Computed values

[r²SCAN] C-for-Si substitution in the near-interface region of SiO2 on polar-oriented 4H-SiC, C-coordinated site (CN = 4) in 4H-SiC, d = 1.4 Å from interface 2, (000-1) C face in contact with SiO2 (remark: one site in one model; one charge is only metastable; the same calculation in HSE06 missed its lab check): transition level above valence band of 4H-SiC (+1/0) = -0.28 eV, transition level above valence band of 4H-SiC (0/-1) = 3.00 eV